Calculations on the reaction Ti(CH3CH(CH3)O)(NH)* → Ti(CH3CH(CH3)OH)N* on N/Ti-terminated TiN(100) with rev-vdW-DF2 (remark: this method puts whole depositions too far uphill) yield a ΔrE for separately adsorbed species of 1.99 eV. With ωB97M-V//r2SCAN+rVV10, we obtain for the reaction O-H* + Ru(EtCp)(NC4H4) → O-Ru(EtCp)* + pyrrole (Ru(EtCp)(NC4H4) = (ethylcyclopentadienyl)(pyrrolyl)ruthenium) at a full inhibitor layer of bis(dimethylamino)dimethylsilane (bound by SiMe2(NMe2)2 + H* → SiC4H12N* + C2H7N; 2.1 per nm²) on amorphous SiO2 with 4.1 OH per nm² (1.45 nm² cell) (remark: not checked against measurements; one patch of a glass that a learned potential made; the slab has a lower form) a ΔE, separated reactants → adsorbed products of 0.34 eV and a reaction energy including product desorption, relative to the separated reactants of 1.28 eV.